Formula, Symmetry, Functional, B_0 [GPa]
La-Co-Ru compound La₂CoRu, No. 11, r²SCAN, 45
Sr-Ag-Zn compound Sr₈AgZn₂, No. 12, r²SCAN, 17
C₁₃H₁₂N₂O, No. 2, r2SCAN+rVV10, 14
Y6GaTe3S2, C2/m, r2SCAN+rVV10, 73
yttrium aluminum silicide (Y₄AlSi₄), No. 12, r²SCAN, 92
Pd-Ag-Au compound PdAgAu₂, No. 123, r²SCAN, 147
Pt-Ga-Sn compound Pt₁₂Ga₃Sn, No. 123, r²SCAN, 235
Ba₂AuTe₂F₂, No. 115, r2SCAN+rVV10, 50
holmium copper silicide (Ho₃Cu₄Si₄), No. 71, r²SCAN, 118
Mn-Fe-Co compound Mn₅FeCo₄, No. 123, r²SCAN, 170
C15 ThRu₂, -, r²SCAN, 178
GaSiS3, P-31m, r2SCAN+rVV10, 41